Compound & Space group & System & Functional & Remark & Result \\
\hline
CdHg2S3 & Cmc21 & (100) surface, 12.4 Å film & PBEsol & - & CBM depth below vacuum 4.76 eV \\
Li3RuO4 & P2/c & neutral O vacancy (next to 4 Li and 2 Ru), 32-atom cell & GW (G0W0 from r2SCAN) & - & theoretical widest band gap in the vicinity of the Fermi level 2.066 eV; theoretical energy gap between occupied and unoccupied states 2.066 eV \\
MgCd4S3Se2 & P1 & neutral Se vacancy (next to 3 Cd and 1 Mg), 30-atom cell, from the pure elements & r2SCAN+D3(BJ) & doubtful: it includes the strain energy of another functional's geometry & defect formation enthalpy ΔHf 3.32 eV \\
Ti3Mo2Ni & P4/mmm & neutral Mo vacancy, 24-atom cell, from the pure elements & r2SCAN-L & doubtful: it includes the strain energy of another functional's geometry & defect formation enthalpy ΔHf 1.80 eV \\
orthorhombic La2SnO5 & Pbam & - & rev-vdW-DF2 & - & theoretical widest band gap in the vicinity of the Fermi level 2.235 eV; theoretical energy gap between occupied and unoccupied states 2.235 eV \\
orthorhombic W4ReMo3Sn4 & Amm2 & - & PBEsol & - & ΔHf 0.02 eV per atom \\
tetragonal Sc4PdGa3 & P4/mmm & neutral vacancy on the Sc sublattice (VSc) (14-fold site), 32-atom cell, from the pure elements & SevenNet-0 (machine-learned potential) & doubtful: it relaxed to a cell whose proportions differ from the given one's by over 8% & defect formation enthalpy ΔHf 1.68 eV \\
trigonal RhGe4(10-10) slab & P3121 & 14.3 Å film & WC & - & work function Φ 4.35 eV \\